formula  symmetry  case  theory  remark  mass-weighted displacement ΔQ between charge states -1 and -2 [amu^½ Å]  maximum displacement of any atom between the q = -1 and q = -2 geometries [Å]
monoclinic hafnium(IV) oxide  P2<sub>1</sub>/c, monoclinic  Na<sub>Hf</sub>, net spin 0 μB at charge -1 and 1 μB at charge -2  HSE06  one charge is never the lowest (negative U)  7.09  1.52